Simulation summary

monoclinic Cs2Bi2V2WO12 (space group C2/c, no. 15) by PBEsol => calculated density 5.69 g/cm3, E_compound − E_competing phases 25 meV/atom
Co3InSnS2 (space group R-3m), temperature: 300 by Boltzmann equation in r2SCAN => κl,avg at T = 300 K (r²SCAN) 5.5 W/(m K), lattice thermal conductivity along the least conductive direction at 300 K (BTE, r2SCAN) 3.66 W/(m K), ratio of maximum to minimum directional lattice thermal conductivity at 300 K from the Boltzmann transport equation with the r2SCAN functional 1.75, mean fractional phonon linewidth ⟨Γ/ω⟩ at T = 300 K from r²SCAN 1.5 %, relative coherence contribution to the lattice thermal conductivity at 300 K (BTE, r2SCAN) 2.69 %
orthorhombic CuPdSe2Cl (space group Pnma, no. 62), temperature: 600, bands: hse06, carriers: electrons, doping: 19 by phonons at Γ and the response to a field (r2SCAN+rVV10) => static dielectric constant used in AMSET 16.8, effective energy of the polar optical phonons 19 meV
hexagonal NaVMo2Se6 (space group P6_3/mcm, no. 193) by r2SCAN => modulus of rigidity 23 GPa, Young's modulus 59 GPa
rhombohedral BaYInWO6 (space group R3m, no. 160) by the Bethe-Salpeter equation (on r2SCAN's bands) => S1 exciton binding energy (BSE) 0.396 eV, energy of the lowest singlet exciton relative to the lowest triplet 111.5 meV, lowest bright exciton oscillator strength for optimally polarised light 0.8 per nm³, first bright exciton's total oscillator strength 0.77 per nm³, E(first non-dark singlet) − E(S1) 191 meV, energy of the first bright exciton relative to the lowest singlet 191 meV
tetragonal ordered In1.2Ga0.8Te5 (space group I-4, no. 82) by HSE06 => theoretical Eg 1.53 eV
tetragonal CsBa3Ca4 (space group P4/mmm, no. 123) by r2SCAN => current spin polarisation (positive for majority spin) 11 %, smallest principal plasma frequency 1.20 eV, maximum plasma frequency over all directions 1.78 eV, resistivity scaling figure of merit ρ0 × λ 57.9 10⁻¹⁶ Ω m², resistivity–mean free path product along the most favorable axis 47.3 10⁻¹⁶ Ω m², resistivity–mean free path product along the least favorable axis 105.0 10⁻¹⁶ Ω m²
trigonal SnO (space group P31c, no. 159) by r2SCAN+rVV10 => ΔEf -1.32 eV per atom; vs observed: SnO (P4/nmm): formation enthalpy = -68.4 kcal/mol (single crystal, 298 K)
tetragonal La5Bi2Th3SbO8Te (space group P4mm, no. 99), temperature: 300 by r2SCAN => r2SCAN Boltzmann-transport lattice thermal conductivity κl along the best-conducting direction at 300 K 7.30 W/(m K), lattice contribution to the thermal conductivity at 300 K (directional average, single isotope per element, r2SCAN + BTE) 5.34 W/(m K), four-phonon contribution to the total scattering rate of heat-carrying phonons at 300 K (BTE, r2SCAN) 5.9 %, phonon mean free path at 50% cumulative lattice thermal conductivity at 300 K (BTE, r2SCAN) 21.5 nm, lattice thermal conductivity κa at 300 K from r2SCAN BTE calculations 7.30 W/(m K), lattice thermal conductivity along the b axis at 300 K (BTE, r2SCAN) 7.30 W/(m K)
monoclinic BaGeAs2 (space group C2/c, no. 15) by HSE06+D3 => ΔEf -0.65 eV per atom
orthorhombic TaPd2 (space group Immm, no. 71) by r2SCAN+rVV10, from the Fermi surface => mean plasma energy ħω_p 5.64 eV
rhombohedral CdI (space group R-3m, no. 166) by r2SCAN+rVV10 => volume per atom 37.0 Å^3/atom